Calculated properties

Task: estimate the r2SCAN result for Sc3Zr3RhTe2 [P-62m].
Answer: total spin magnetization with SOC 1.01 μB per formula unit

Q: What does r2SCAN give for FrO8 [Immm]?
A: The total spin magnetization with SOC is 1.00 μB per formula unit.

Q: What does r2SCAN give for B7Co4Ta3 [Cmcm]?
A: The total spin magnetization with SOC is 1.09 μB per formula unit.

Q: What does r2SCAN give for AuLa4Ru [C2/c]?
A: The total spin magnetization with SOC is 0.23 μB per formula unit.

Q: What does r2SCAN give for AuBa2CaO6 [Fm-3m]?
A: The total spin magnetization with SOC is 0.82 μB per formula unit.

Q: What does r²SCAN+rVV10 give for Rb4IrSbCl12 [P4/mmm]?
A: The total spin magnetization with SOC is 0.01 μB per formula unit.

Task: estimate the r2SCAN result for Au4Ti3 [I4/mmm].
Answer: total spin magnetization with SOC 0.60 μB per formula unit

Q: What does r2SCAN give for Ba6PtZn [P-31c]?
A: The total spin magnetization with SOC is 0.27 μB per formula unit.

Task: estimate the r²SCAN+U result for Li4O16Sn3V5 [P1].
Answer: total spin magnetization with SOC 9.00 μB per formula unit

Task: estimate the r²SCAN+rVV10 result for AuCa3Sb2 [Pnma].
Answer: total spin magnetization with SOC 0.86 μB per formula unit

Task: estimate the r2SCAN result for Cu2La5Pt [I4/mcm].
Answer: total spin magnetization with SOC 1.95 μB per formula unit

Q: What does r²SCAN+U give for Fe3Li4O16P4Sb [P1]?
A: The total spin magnetization with SOC is 3.00 μB per formula unit.

Task: estimate the r2SCAN result for Sc5SiTe4 [I4/m].
Answer: total spin magnetization with SOC 0.87 μB per formula unit

Q: What does r²SCAN+rVV10 give for Ce3HgK3Se8 [C2/m]?
A: The total spin magnetization with SOC is 0.97 μB per formula unit.

Task: estimate the r2SCAN result for Co3NTa3 [Fd-3m].
Answer: total spin magnetization with SOC 4.65 μB per formula unit

Q: What does r2SCAN give for O12Rb2ScTe3 [R-3m]?
A: The total spin magnetization with SOC is 1.00 μB per formula unit.

Q: What does r2SCAN give for AgLa5Sn3 [P63/mcm]?
A: The total spin magnetization with SOC is 1.86 μB per formula unit.

Task: estimate the r2SCAN result for Ag2Ba5Bi [I4/mcm].
Answer: total spin magnetization with SOC 0.36 μB per formula unit

Task: estimate the r²SCAN+U result for Na3Ni2SnO6 [P-1].
Answer: total spin magnetization with SOC 3.00 μB per formula unit

Task: estimate the r2SCAN result for AuGa3Nb12 [Pmmm].
Answer: total spin magnetization with SOC 0.48 μB per formula unit

Q: What does r2SCAN give for La10Sb3Sn3 [P-62m]?
A: The total spin magnetization with SOC is 6.34 μB per formula unit.

Task: estimate the r2SCAN result for Au4InZr5 [P4/mmm].
Answer: total spin magnetization with SOC 0.20 μB per formula unit

Task: estimate the r²SCAN+rVV10 result for Ba6PtRh [Amm2].
Answer: total spin magnetization with SOC 0.47 μB per formula unit

Q: What does r2SCAN give for Th2S3 [Pnma]?
A: The total spin magnetization with SOC is 0.30 μB per formula unit.